Simulation summary

Formula, Symmetry, Case, experiment, Method, Electron affinity [eV]
NbSe2Br2, -, "Hf substituting for Nb in a sheet, 1 in 6", -, DFT-PBEsol, 4.4
monoclinic Cs2HfS3(010) surface, P21/m, t_film = 7.7 Å, -, DFT-PBEsol, 1.9
cubic AlN(110) surface, F-43m, t_film = 7.8 Å, AlN (P63mc): electron affinity = 1.9 eV, DFT-PBE, 3.2
orthorhombic Na2S(001) surface, Pnma, t_film = 12.5 Å, -, DFT-PBE, 2.0